Simulation summary

[r2SCAN+rVV10] SrTiO3-based perovskite alloy with 1 La on the Sr sublattice and 1 Al on the Ti sublattice per 8 formula units, single SQS, zero stress, space group P1, pseudocubic axes with a ≤ b ≤ c (remark: not checked against measurements; the cell is polar, so this may be a frozen ferroelectric's response; omits the quantum motion that keeps real SrTiO3 non-polar; includes local shifts around the defects): P_ionic from formal oxidation states = 1.7 μC cm⁻²
[DFT (LDA)] perovskite SrTiO3 with 2 Ta for Ti and 1 Sr vacancy in 4 formula units, lowest arrangement found, stress-free, space group C2, pseudocubic axes a ≤ b ≤ c (remark: not checked against measurements; the cell is polar, so this may be a frozen ferroelectric's response; omits the quantum motion that keeps real SrTiO3 non-polar; includes local shifts around the defects): P_ionic from formal oxidation states = 4.0 μC cm⁻²
[DFT-PBEsol] r-TiO2 (rutile phase), (100) film at +1% biaxial strain, space group Pnn2, the ideal rutile cell's axes (remark: not checked against measurements; functionals disagree on whether it's polar; the cell is polar, so this may be a frozen ferroelectric's response; undoped rutile TiO2 comes out much too soft): P_ionic from formal oxidation states = 14.6 μC cm⁻²
[DFT-PBEsol] perovskite SrTiO3 with 4 Ba for Sr in 8 formula units, one quasi-random cell, (001) film at 0% biaxial strain, space group Cc, pseudocubic axes a ≤ b (remark: not checked against measurements; for one orientation of the dopants; the cell is polar, so this may be a frozen ferroelectric's response; omits the quantum motion that keeps real SrTiO3 non-polar; includes local shifts around the defects): P_ionic from formal oxidation states = 18.9 μC cm⁻²
[DFT (LDA)] a (101) superlattice of rutile TiO2 and SnO2, 1 and 1 cation planes in turn, stress-free, space group Pc, the ideal rutile cell's axes (remark: not checked against measurements; the cell is polar, so this may be a frozen ferroelectric's response; undoped rutile TiO2 comes out much too soft): P_ionic from formal oxidation states = 10.5 μC cm⁻²
[DFT (LDA)] rutile TiO2 with 1 Sn for Ti in 8 formula units, (110) film clamped to the lattice of MoO2, space group Cm, the ideal rutile cell's axes a ≤ b (remark: not checked against measurements; the cell is polar, so this may be a frozen ferroelectric's response; undoped rutile TiO2 comes out much too soft; includes local shifts around the defects): P_ionic from formal oxidation states = 6.4 μC cm⁻²
[r2SCAN+rVV10] Ruddlesden-Popper-type Sr2TiO4, (001) thin film, +2% in-plane biaxial strain, I4/mmm, ideal Ruddlesden-Popper setting with a ≤ b (remark: not checked against measurements; functionals disagree on whether it's polar): P_ionic from formal oxidation states = 0.0 μC cm⁻²
[DFT (LDA)] 8-formula-unit SrTiO3 perovskite supercell with 4 Ca substituted for Sr, single SQS, (110) film under -2% biaxial strain, space group Pm, pseudocubic axes a ≤ b (remark: not checked against measurements; the perovskite cell's tilts and polarity may come from its cation order; for one orientation of the dopants; the cell is polar, so this may be a frozen ferroelectric's response; omits the quantum motion that keeps real SrTiO3 non-polar; includes local shifts around the defects): P_ionic from formal oxidation states = 23.4 μC cm⁻²
[DFT (LDA)] TiO2:Al (rutile, 2 Al_Ti + 1 V_O in 12 f.u.), lowest-energy configuration found, zero stress, space group Pm, axes of the ideal rutile cell with a ≤ b (remark: not checked against measurements; the cell is polar, so this may be a frozen ferroelectric's response; undoped rutile TiO2 comes out much too soft; includes local shifts around the defects): P_ionic from formal oxidation states = 5.0 μC cm⁻²
[DFT-PBEsol] perovskite CaTiO3 with 1 Ga for Ti and 1 F for O in 8 formula units, lowest arrangement found, stress-free, space group P1, pseudocubic axes a ≤ b ≤ c (remark: not checked against measurements; functionals disagree on how polar it is; the cell is polar, so this may be a frozen ferroelectric's response; includes local shifts around the defects): P_ionic from formal oxidation states = 8.0 μC cm⁻²
[r2SCAN+rVV10] anatase polymorph of TiO2 with substitution of 1 Ti by Er and 1 O by F in every 8 formula units, lowest arrangement found, stress-free, space group Cmm2, the ideal anatase cell's axes a ≤ b (remark: not checked against measurements; functionals disagree on whether it's polar; the cell is polar, so this may be a frozen ferroelectric's response; includes local shifts around the defects): P_ionic from formal oxidation states = 4.7 μC cm⁻²
[DFT (LDA)] 8-formula-unit BaTiO3 perovskite supercell with 4 Ca substituted for Ba, disorder represented by one SQS, zero external stress, Pmm2 space group, a ≤ b ≤ c in pseudocubic notation (remark: not checked against measurements; the perovskite cell's tilts and polarity may come from its cation order; the cell is polar, so this may be a frozen ferroelectric's response; includes local shifts around the defects): P_ionic from formal oxidation states = 32.7 μC cm⁻²
[r2SCAN+rVV10] Zr-doped rutile TiO2 (4 Zr replacing Ti in 8 formula units), one quasirandom arrangement, vanishing stress tensor, sp. gr. Cm, ideal rutile crystal axes labeled so that a ≤ b (remark: not checked against measurements; the cell is polar, so this may be a frozen ferroelectric's response; its symmetry isn't settled; undoped rutile TiO2 comes out much too soft; includes local shifts around the defects): P_ionic from formal oxidation states = 8.7 μC cm⁻²
[r2SCAN+rVV10] perovskite CaTiO3 with 1 substitutional Ca_Ti and 1 V_O in 8 formula units, most stable configuration found, fully relaxed, P1 symmetry, pseudocubic a ≤ b ≤ c (remark: not checked against measurements; the cell is polar, so this may be a frozen ferroelectric's response; includes local shifts around the defects): P_ionic from formal oxidation states = 14.0 μC cm⁻²
[r2SCAN+rVV10] perovskite polymorph of SrTiO3, (001) film clamped to the lattice of BaSnO3, space group Ima2, pseudocubic axes a ≤ b (remark: not checked against measurements; the cell is polar, so this may be a frozen ferroelectric's response; omits the quantum motion that keeps real SrTiO3 non-polar): P_ionic from formal oxidation states = 43.1 μC cm⁻²
[DFT-PBEsol] Hf-doped rutile TiO2 (1 Hf replacing Ti in 8 formula units), commensurately strained (110) film on SnO2, P1 structure, indexed on the ideal rutile cell with a ≤ b (remark: not checked against measurements; functionals give different space groups; for one orientation of the dopants; the cell is polar, so this may be a frozen ferroelectric's response; undoped rutile TiO2 comes out much too soft; includes local shifts around the defects): P_ionic from formal oxidation states = 24.3 μC cm⁻²
[DFT (LDA)] rutile TiO2 with 1 Be for Ti and 2 Ta for Ti in 8 formula units, lowest arrangement found, stress-free, space group Cm, the ideal rutile cell's axes a ≤ b (remark: not checked against measurements; the rutile cell is partly reconstructed; the cell is polar, so this may be a frozen ferroelectric's response; undoped rutile TiO2 comes out much too soft; includes local shifts around the defects): P_ionic from formal oxidation states = 22.1 μC cm⁻²
[r2SCAN+rVV10] anatase-type TiO2 with Ti-site co-doping by 2 In and 1 W per 8 formula units, lowest-energy config. found, stress σ = 0, s.g. P1, ideal anatase axes a ≤ b (remark: not checked against measurements; the cell is polar, so this may be a frozen ferroelectric's response; includes local shifts around the defects): P_ionic from formal oxidation states = 5.2 μC cm⁻²
[r2SCAN+rVV10] perovskite polymorph of PbTiO3, (001) film, +1% biaxial epitaxial strain, Amm2, a_pc ≤ b_pc (remark: not checked against measurements; the cell is polar, so this may be a frozen ferroelectric's response): P_ionic from formal oxidation states = 49.4 μC cm⁻²
[r2SCAN+rVV10] anatase TiO2 with 1 Er for Ti and 1 Ta for Ti in 8 formula units, lowest arrangement found, stress-free, space group P1, the ideal anatase cell's axes a ≤ b (remark: not checked against measurements; the cell is polar, so this may be a frozen ferroelectric's response; includes local shifts around the defects): P_ionic from formal oxidation states = 4.4 μC cm⁻²
[DFT (LDA)] superlattice of alternating (110) layers of perovskite SrTiO3 and SrZrO3, cation planes per layer: 1 and 1, stress: zero, space group: P21, axes: pseudocubic with a ≤ b (remark: not checked against measurements; the cell is polar, so this may be a frozen ferroelectric's response; omits the quantum motion that keeps real SrTiO3 non-polar): P_ionic from formal oxidation states = 15.0 μC cm⁻²
[DFT-PBEsol] rutile TiO2 with 2 Y for Ti and 1 O vacancy in 8 formula units, lowest arrangement found, (110) film clamped to the lattice of IrO2, space group Cm, the ideal rutile cell's axes a ≤ b (remark: not checked against measurements; the rutile cell is partly reconstructed; functionals disagree on how polar it is; for one orientation of the dopants; the cell is polar, so this may be a frozen ferroelectric's response; undoped rutile TiO2 comes out much too soft; includes local shifts around the defects): P_ionic from formal oxidation states = 2.1 μC cm⁻²
[DFT-PBEsol] TiO2:Nd (rutile, 2 Nd_Ti + 1 V_O in 12 f.u.), most stable ordering identified (P1), optimized at zero stress, undistorted rutile axes labeled so that a ≤ b (remark: not checked against measurements; the rutile cell is partly reconstructed; the rutile cell can't hold a distortion that may lower it; an anion lies between two sites, so this means little; the cell is polar, so this may be a frozen ferroelectric's response; undoped rutile TiO2 comes out much too soft; includes local shifts around the defects): P_ionic from formal oxidation states = 22.2 μC cm⁻²
[r2SCAN+rVV10] Pb-doped rutile TiO2 with 2 Pb replacing Ti and 2 O vacancies per 8 formula units, most stable configuration found, cell and ions fully relaxed, Cm symmetry, ideal rutile axes (a ≤ b) (remark: not checked against measurements; the rutile cell is probably only metastable; the rutile cell is partly reconstructed; the cell is polar, so this may be a frozen ferroelectric's response; undoped rutile TiO2 comes out much too soft; includes local shifts around the defects): P_ionic from formal oxidation states = 39.8 μC cm⁻²
[r2SCAN+rVV10] rutile TiO2 codoped with 1 Be_Ti and 2 Sb_Ti per 8 f.u., most stable ordering identified (P1), optimized at zero stress, undistorted rutile axes labeled so that a ≤ b (remark: not checked against measurements; the rutile cell is partly reconstructed; the cell is polar, so this may be a frozen ferroelectric's response; undoped rutile TiO2 comes out much too soft; includes local shifts around the defects): P_ionic from formal oxidation states = 28.2 μC cm⁻²
[DFT-PBEsol] rutile (001) TiO2/SiO2 SL, repeated bilayer of 3 and 3 cation planes, free of stress, Amm2, ideal rutile basis ordered so that a ≤ b (remark: not checked against measurements; the cell is polar, so this may be a frozen ferroelectric's response; undoped rutile TiO2 comes out much too soft): P_ionic from formal oxidation states = 18.0 μC cm⁻²
[DFT-PBEsol] perovskite SrHfO3 with 2 substitutional Ga_Hf and 1 V_O in 8 formula units, lowest arrangement found, stress-free, space group Amm2, pseudocubic axes a ≤ b ≤ c (remark: not checked against measurements; the cell is polar, so this may be a frozen ferroelectric's response; its symmetry isn't settled; includes local shifts around the defects): P_ionic from formal oxidation states = 1.2 μC cm⁻²
[DFT (LDA)] perovskite polymorph of SrTiO3, (111) film at +1% biaxial strain, space group Cc, pseudocubic axes a ≤ b ≤ c (remark: not checked against measurements; functionals disagree on how polar it is; the cell is polar, so this may be a frozen ferroelectric's response; omits the quantum motion that keeps real SrTiO3 non-polar): P_ionic from formal oxidation states = 7.4 μC cm⁻²
[r2SCAN+rVV10] anatase-type TiO2 with Ti-site co-doping by 2 Y and 1 Mo per 8 formula units, lowest-energy config. found, stress σ = 0, s.g. P1, ideal anatase axes a ≤ b (remark: not checked against measurements; the anatase cell is partly reconstructed; the cell is polar, so this may be a frozen ferroelectric's response; includes local shifts around the defects): P_ionic from formal oxidation states = 12.6 μC cm⁻²
[DFT-PBEsol] rutile TiO2 with 1 Al for Ti and 1 Ta for Ti in 8 formula units, lowest arrangement found, (110) film at 0% biaxial strain, space group Cm, the ideal rutile cell's axes a ≤ b (remark: not checked against measurements; for one orientation of the dopants; the cell is polar, so this may be a frozen ferroelectric's response; undoped rutile TiO2 comes out much too soft; includes local shifts around the defects): P_ionic from formal oxidation states = 7.4 μC cm⁻²
[DFT-PBEsol] perovskite SrTiO3 with 2 substitutional Sc_Ti and 1 V_O in 8 formula units, most stable configuration found, fully relaxed, P1 symmetry, pseudocubic a ≤ b ≤ c (remark: not checked against measurements; the cell is polar, so this may be a frozen ferroelectric's response; omits the quantum motion that keeps real SrTiO3 non-polar; includes local shifts around the defects): P_ionic from formal oxidation states = 7.9 μC cm⁻²
[DFT (LDA)] anatase-type TiO2 with Ti-site co-doping by 1 Sc and 1 Sb per 8 formula units, energetically most favorable arrangement found, no external stress, Cm space group, axes of the anatase parent cell with a ≤ b (remark: not checked against measurements; the cell is polar, so this may be a frozen ferroelectric's response; includes local shifts around the defects): P_ionic from formal oxidation states = 1.8 μC cm⁻²